Computed values

compound & space group & functional & result \\
\hline
Pb$_{4}$I$_{7}$Br & P3m1, trigonal & r2SCAN+rVV10 & energy above hull 6 meV/atom; cohesive energy 2.77 eV/atom; density 6.01 g/cm³; formation energy with spin-orbit coupling -0.679 eV/atom \\
CaLa$_{2}$Cr$_{2}$Ti$_{2}$O$_{12}$ & C2, monoclinic & r2SCAN+U & hole mass (along b) 2.9 m_e; hole mass (along a) 3.8 m_e; hole mass (along c) 26 m_e \\
FePd$_{5}$Zn$_{4}$ & P4/mmm, tetragonal & DFT-r2SCAN & permittivity at 633 nm (ε1) -8.3; permittivity at 633 nm (ε2) 13 \\
Ti2PdAu2 & Cmcm & DFT-r2SCAN & nearest neighbours (Ti–Pd) 2.74 Å; nearest neighbours (Ti–Au) 2.77 Å \\
HfTi$_{2}$Mo & Immm, orthorhombic & DFT-r2SCAN & bulk modulus 131 GPa \\
BaCuZnGa$_{2}$ & I$\bar{4}$m2, tetragonal & DFT-r2SCAN & width of hyperbolic range 0.00 eV; mean interband ε2 from 800 to 2500 nm 27 \\
Sc$_{2}$HfIr$_{3}$ & P4/mmm, tetragonal & DFT-r2SCAN & mean Bader charge (Sc) 1.64 e; mean Bader charge (Hf) 1.81 e; mean Bader charge (Ir) -1.69 e \\
Pd$_{2}$Ge & I4/mmm, tetragonal & DFT-r2SCAN & mean Bader charge (Pd) -0.24 e; mean Bader charge (Ge) 0.47 e \\